Computed values

Formula & System & Method & Remark & Result \\
\hline
gas-phase ligand exchange MoO2(acac)2 + SiH(CH3)3 → MoH(O)2(acac) + Si(CH3)3(OC(CH3)(CHC(CH3)(O))) & acac: acetylacetonate & ωB97M-V//ωB97X-D3(BJ) & - & Eckart tunneling factor at the highest transition state (100 °C) 1; Eckart tunneling factor at the highest transition state (200 °C) 1; Eckart tunneling factor at the highest transition state (300 °C) 1; Eckart tunneling factor at the highest transition state (400 °C) 1 \\
iPrOH adsorbed on bare Si0.5Ge0.5(100), with buckled dimers (p(2×2)) & associative (non-dissociative) adsorption at 0.82 nm⁻² & r²SCAN+rVV10 & one random arrangement of the alloy & shortest bond from adsorbate O to surface Si 1.89 Å; largest change in C-O bond length on adsorption 0.081 Å; largest change in C-C bond length on adsorption -0.016 Å; largest change in O-H bond length on adsorption 0.014 Å \\